Computed values

CrGe (space group P213), +1% biaxial strain in the (001) plane | rev-vdW-DF2 | density of states within about 0.2 eV of the Fermi level: 1.003 states/eV per atom | spin polarisation near the Fermi level: 40.60 % | largest spin moment on one atom: 1.039 μB
CaLaPd2Sb2 (space group P-3m1) | LDA | density of states within about 0.2 eV of the Fermi level: 0.535 states/eV per atom
LaCu$_{3}$B (space group Pm-3m) | WC | density of states within about 0.2 eV of the Fermi level: 0.561 states/eV per atom
MgScCu$_{4}$ (space group F-43m) | LDA | density of states within about 0.2 eV of the Fermi level: 0.524 states/eV per atom
Sr$_{2}$ZnIn$_{3}$ (space group Cm) | HSE06 | density of states within about 0.2 eV of the Fermi level: 0.300 states/eV per atom
ZrNbAs$_{2}$ (space group P6$_{3}$mc) | r²SCAN | density of states within about 0.2 eV of the Fermi level: 0.515 states/eV per atom
BaMgAlSn$_{2}$ (space group I-4m2) | HISS | density of states within about 0.2 eV of the Fermi level: 0.386 states/eV per atom
AgCuO2 (space group Pmna) | PBEsol | density of states within about 0.2 eV of the Fermi level: 0.502 states/eV per atom | energy relative to the Pmmm structure: 20.93 meV/atom
SrIr$_{3}$Ga$_{2}$ (space group P6/mmm) | MS1 (remark: doubtful) | density of states within about 0.2 eV of the Fermi level: 0.526 states/eV per atom
TiNb2N (space group P4/nmm), on the lattice of HfNb2N | r²SCAN | density of states within about 0.2 eV of the Fermi level: 0.678 states/eV per atom
GaAl$_{2}$N$_{2}$P (space group P3m1), -2.25% [11-20] uniaxial strain, lateral dimensions fixed | HSE06 | density of states within about 0.2 eV of the Fermi level: 0.043 states/eV per atom
Co$_{3}$Ga$_{2}$Ge$_{2}$ (space group Immm) | HSE06 | density of states within about 0.2 eV of the Fermi level: 0.286 states/eV per atom
Y$_{2}$Ru$_{3}$Ni (space group R-3m) | PBEsol | density of states within about 0.2 eV of the Fermi level: 0.707 states/eV per atom | Drude plasma energy (mean over directions): 3.382 eV | Drude plasma energy (in the basal plane): 3.993 eV | resistivity times mean free path, ρλ (mean over directions): 18.43 10⁻¹⁶ Ω m² | resistivity times mean free path, ρλ (in the basal plane): 13.35 10⁻¹⁶ Ω m²
ordered Hf$_{0.5}$Zr$_{0.5}$B$_{2}$ (space group Immm) | r2SCAN+D3(BJ)-ATM+SOC | density of states within about 0.2 eV of the Fermi level: 0.098 states/eV per atom
YRu$_{2}$GeSi (space group I4mm) | HSE06 (remark: doubtful: the average over energy may be far from the value at the Fermi level itself, and can even change the other way) | density of states within about 0.2 eV of the Fermi level: 0.356 states/eV per atom
CdCoNiPb (space group F-43m) | r2SCAN-L | density of states within about 0.2 eV of the Fermi level: 0.418 states/eV per atom | mean Fermi velocity: 5.220 10⁵ m/s | spin polarisation near the Fermi level: -16.87 % | largest spin moment on one atom: 1.399 μB
SrLaCu$_{2}$Sb$_{2}$ (space group P-3m1) | revTPSS | density of states within about 0.2 eV of the Fermi level: 0.373 states/eV per atom
KMnSe$_{2}$ (space group I-4m2) | HSE06 (remark: doubtful: it relaxed to a cell whose proportions differ from the given one's by over 8%) | density of states within about 0.2 eV of the Fermi level: 0.259 states/eV per atom | spin polarisation near the Fermi level: 100 % | largest spin moment on one atom: 4.382 μB
Ir5In (space group P-62m), on the lattice of Pt5In | r²SCAN | density of states within about 0.2 eV of the Fermi level: 0.888 states/eV per atom | Drude plasma energy (mean over directions): 3.904 eV | Drude plasma energy (in the basal plane): 3.238 eV | Drude plasma energy (along c): 4.975 eV | resistivity times mean free path, ρλ (mean over directions): 12.86 10⁻¹⁶ Ω m² | resistivity times mean free path, ρλ (in the basal plane): 17.57 10⁻¹⁶ Ω m²
Zn$_{2}$SbTe (space group Amm2) | HSE06 | density of states within about 0.2 eV of the Fermi level: 0.268 states/eV per atom | mean Fermi velocity: 9.675 10⁵ m/s
BaAl$_{2}$Si$_{2}$ (space group I4/mmm) | LDA | density of states within about 0.2 eV of the Fermi level: 0.238 states/eV per atom
CaYIr$_{2}$Ga (space group Imm2) | PBEsol | density of states within about 0.2 eV of the Fermi level: 0.537 states/eV per atom | shear modulus (Hill average): 45.44 GPa | Young's modulus (Hill average): 120.9 GPa | Poisson's ratio (Hill average): 0.330 | longitudinal speed of sound in a polycrystal: 4.271 km/s | transverse speed of sound in a polycrystal: 2.151 km/s
Sc$_{2}$AsSe (space group P4/mmm) | HSE06 | density of states within about 0.2 eV of the Fermi level: 0.310 states/eV per atom | mean Fermi velocity: 7.634 10⁵ m/s
SrIn$_{2}$ (space group I4$_{1}$/amd) | BLYP | density of states within about 0.2 eV of the Fermi level: 0.636 states/eV per atom